1. SnGa$_3$AlAs$_2$Se (Cm): optB86b-vdW (remark: doubtful: it includes the strain energy of another functional's geometry) energy of mixing ΔE$_{mix}$ (reference states: Ga$_4$SnAs$_2$Se and Al$_4$SnAs$_2$Se, both in space group I$\bar{4}$2m) -0.532 meV per atom
2. SnGa$_2$Al$_2$As$_2$Se (C2): r2SCAN0 energy of mixing ΔE$_{mix}$ (reference states: Ga$_4$SnAs$_2$Se and Al$_4$SnAs$_2$Se, both in space group I$\bar{4}$2m) -0.622 meV per atom